Simulation summary

We ran r2SCAN+rVV10 on Au2 Sb1 Sn2 (space group Cc, no. 9) and found that its density is 10.1 g/cm³. We ran r2SCAN+rVV10 on RbPdTe (space group C2/m) and found that its formation energy is -0.8 eV/atom. We ran r2SCAN+U on Sr3FeNb2O9 (space group P-1) and found that its nearest neighbours (Nb–O) is 1.91 Å, its nearest neighbours (Fe–O) is 2.01 Å and its nearest neighbours (Sr–O) is 2.66 Å. We ran r2SCAN+rVV10 on C18H16 (space group P2_1/c, no. 14) and found that its mean Bader charge (C) is -0.05 e and its mean Bader charge (H) is 0.05 e.